Simulation summary

r²SCAN+SOC run on Sn4S5SeTe2 (#6), substitutional Br impurity at the S site (Br(S)) (site 5 of 5), substituted fraction x = 1/10 finished: density of states within about 0.4 eV of the Fermi level = 0.243 states/eV per atom
r²SCAN+D3(BJ)-ATM run on Ta3WTi2C6 (#2), neutral antisite W on the Ti sublattice (W(Ti)), 24-atom cell, μ_i = μ_i(pure element) (remark: doubtful: it includes the strain energy of another functional's geometry) finished: formation energy = 2.5 eV
r²SCAN run on Ti3Ru2Cu (#123), (110) surface plane, t_film = 8.6 Å finished: work function = 4.5 eV
DD-PBE0 run on Si3CN4 (Pm) finished: computed band gap = 2.1 eV
PBEsol run on Ta3W2Mo (P3m1), (11-20) surface, 4.6 Å film finished: work function = 4.7 eV
r²SCAN run on Ca2Pt4GaSn3 (#115), neutral Ca self-interstitial (Ca(i)), supercell of 30 atoms finished: density of states within about 0.4 eV of the Fermi level = 0.387 states/eV per atom
optB88-vdW run on Ca2RhZn3, (10-10) film, about 9 Å thick (on the ordered crystal's own axes), with Ba for the outermost Ca finished: density of states within about 0.2 eV of the Fermi level = 0.600 states/eV per atom
HSE06 run on CsLuTe2 (R-3m), (11-20) surface, 6.6 Å film finished: computed smallest direct gap = 1.961 eV
HSE06 run on InSnBi, (100) film, about 9 Å thick finished: computed band gap = 0.0 eV
PBEsol run on La8AsTe4S3 (#166), neutral antisite Te on the S sublattice (Te(S)), 32-atom cell, μ_i = μ_i(pure element) finished: formation energy = 1.5 eV
r²SCAN run on AgSn2GeAs4 (I-42m), neutral Ag vacancy, 32-atom cell finished: density of states within about 0.4 eV of the Fermi level = 0.313 states/eV per atom
AM05 run on Zr3NbSi4C8 (Pm), B substituting for C (site 1 of 8), 1 in 16 (remark: doubtful: it includes the strain energy of another functional's geometry) finished: substitution energy = 0.9 eV
HSE06 run on ZrSnO4 (#15) finished: formation energy = -2.6 eV/atom
LDA run on Ta2MoFe (#225), (110) surface plane, t_film = 4.4 Å finished: density of states within about 0.2 eV of the Fermi level = 1.060 states/eV per atom
r²SCAN+D3(BJ)-ATM run on ScZrN (#156), substitutional C impurity at the N site (C(N)), substituted fraction x = 1/9 finished: substitution energy = 2.2 eV
PBEsol run on Ti8Ta (#139), (110) surface plane, t_film = 18.4 Å finished: density of states within about 0.2 eV of the Fermi level = 1.777 states/eV per atom
WC run on Sr6SeTe5 (#12) finished: computed widest gap near the Fermi level = 2.062 eV, computed gap between filled and empty levels = 2.062 eV
r²SCAN run on BaB2SnO6 (#148), substitutional In impurity at the Sn site (In(Sn)), substituted fraction x = 1/4 finished: lattice constant a = 5.066 Å, lattice constant c = 17.66 Å, mean distance from the doped site to its 6 nearest neighbours = 2.145 Å, change in volume per atom = 1.181 %
LDA run on AgCuSn (#216), substitutional In impurity at the Ag site (In(Ag)), substituted fraction x = 1/8 (remark: doubtful: it includes the strain energy of another functional's geometry) finished: substitution energy = -0.4 eV
PBEsol run on ScZrRu2 (#225), neutral antisite Zr on the Ru sublattice (Zr(Ru)), 32-atom cell, μ_i = μ_i(pure element) finished: formation energy = 2.4 eV
r²SCAN run on Gd5Se2O10Br3 (#12), substitutional Sb impurity at the Se site (Sb(Se)), substituted fraction x = 1/4 finished: net spin moment of the cell = 71 μB, largest spin moment on one atom = 6.925 μB
r²SCAN+rVV10 run on cubic BaF2 (Fm-3m), (110) surface, 4.3 Å film finished: electron affinity = 0.6 eV
r²SCAN run on Ir2SnPb7 (#8) finished: formation energy = 0.0 eV/atom
HSE06 run on HfZrGe2As2 (#99), neutral antisite Zr on the Hf sublattice (Zr(Hf)), supercell of 24 atoms finished: density of states within about 0.4 eV of the Fermi level = 0.260 states/eV per atom
r²SCAN run on Li3BaNb4O12 (#204), neutral C at an interstitial site (C(i)), 40-atom cell, μ_i = μ_i(pure element) finished: formation energy = 4.5 eV
r²SCAN run on ordered W0.5Mo0.5Pt2 (#123), (110) surface plane, t_film = 3.9 Å finished: mean distance to the nearest neighbour = 2.593 Å, distance between the film's outermost nuclei = 1.938 Å, shortest distance between two atoms = 2.536 Å
PET-OMat-S (machine-learned potential) run on In2Cu2Hf2Se5S (#6) finished: transverse speed of sound in a polycrystal = 1.715 km/s, elastic Debye temperature = 196.0 K
HISS run on FeRhCoGa (#216), (110) surface plane, t_film = 4.1 Å (remark: doubtful: it includes the strain energy of another functional's geometry) finished: surface energy = 1.9 J/m2
HSE06 run on Mg3Y3PdCuAl (#143), neutral O at an interstitial site (O(i)), supercell of 27 atoms finished: density of states within about 0.4 eV of the Fermi level = 0.547 states/eV per atom
optB88-vdW run on SrIrCuZn (#160), (11-20) surface plane, t_film = 10.7 Å finished: density of states within about 0.2 eV of the Fermi level = 0.446 states/eV per atom
OFR2 run on Sr2MnFeO6 (P4/mmm), neutral O vacancy (next to 1 Fe and 1 Mn), 40-atom cell finished: density of states within about 0.4 eV of the Fermi level = 0.202 states/eV per atom, spin polarisation near the Fermi level = -9.47 %, net spin moment of the cell = 28.3 μB, largest spin moment on one atom = 3.290 μB
HSE06 run on CdAt2, neutral antisite At on the Cd sublattice (At(Cd)) in a sheet, supercell of 36 atoms (remark: doubtful) finished: computed widest gap near the Fermi level = 1.100 eV